r2SCAN predicts that a neutral Pb interstitial in Cs2PbF6 (space group P-3m1) (27-atom cell, from the pure elements) has a formation energy of -1.1 eV.

PBE0 predicts that Ru substituting for Ta in Sr2YTaO6 (space group P21/c) (1 in 4) (remark: doubtful: differences from other cells or methods may come from unequal k-meshes, smearings or other settings) has a highest spin moment of any atom of 1.885 μB.

r2SCAN+rVV10 predicts that a Cr-on-Mo substitution (next to 12 Al) in TiMo2Al8 (space group Cm, No. 8) (substitution level 1/10) has a density of states N(E) averaged over approximately EF ± 0.4 eV of 0.421 states/eV per atom.

PBEsol predicts that a (001)-oriented surface of V2Al3 (space group P4132, No. 213) (8.3 Å slab) has a density of states N(E) averaged over approximately EF ± 0.2 eV of 0.923 states/eV per atom.

HSE06 predicts that a Ti-on-Nb substitution in Ba2LaNbO6 (space group R-3, No. 148) (substitution level 1/4) has a calculated widest band gap in the vicinity of the Fermi level of 4.027 eV, a calculated E_gap (HOMO-LUMO) of 0.000 eV, a total spin magnetic moment of the cell of 1 μB and a highest spin moment of any atom of 0.153 μB.

optPBE-vdW gives HfTeHBr (space group R3m, No. 160) an average volume per atom of 22 Å³/atom.

WC predicts that an Au-on-Pd substitution in B2 ScPd (substitution level 1/16) has a density of states N(E) averaged over approximately EF ± 0.4 eV of 0.730 states/eV per atom.

SevenNet-0 (machine-learned potential) predicts that Cd2Sn2PAs3 (space group C2, No. 5) has a heat of formation of -0.1 eV per atom.

r2SCAN predicts that neutral interstitial S in FeIn2S4 (space group I-42m, No. 121) (supercell size: 35 atoms) has a maximum host-atom displacement Δr_max of 0.970 angstrom.

PBEsol+DMFT gives TbRh2B2C (space group I4/mmm, No. 139) a highest long-lived on-site d-electron moment in the paramagnetic (PM) phase of 0.053 μB, a largest instantaneous d-electron local moment of 1.224 μB and a mass enhancement m*/m of 1.052.

r2SCAN+rVV10 predicts that a neutral Ti antisite on the Cr site in Cr3GaTiSe8 (space group R3m, No. 160) (supercell size: 26 atoms) has a total spin magnetic moment of the cell of 15.96 μB and a highest spin moment of any atom of 2.987 μB.

r2SCAN predicts that Mg2LaPd (space group Cmcm, No. 63) has an a of 4.364 angstrom, a lattice parameter b of 10.47 angstrom, a c-axis length of 8.326 angstrom, a density of 5.132 g/cm³, an average nearest-neighbor distance of 2.845 angstrom and a mean separation ⟨d⟩ between palladium and its 9 closest neighbors of 2.912 angstrom.

HSE06 predicts that an As-on-Nb substitution (8-fold site) in hexagonal Nb5Si3 (substitution level 1/20) has a substitution energy E_sub of 2.8 eV.

r2SCAN gives TaVO5 (space group Pnma, No. 62) a heat of formation of -2.9 eV per atom.

r2SCAN+D3(BJ) gives a neutral Cl interstitial in La2PbCl2 (space group P-3m1) (30-atom cell, from the pure elements) a formation energy of -2.3 eV.

r2SCAN predicts that a (100)-oriented surface of SrScSn (space group P4/nmm, No. 129) (7.2 Å slab) has an average nearest-neighbor distance of 3.107 angstrom, a film thickness t from the outermost nuclear positions of 4.685 angstrom and a shortest interatomic distance of 2.871 angstrom.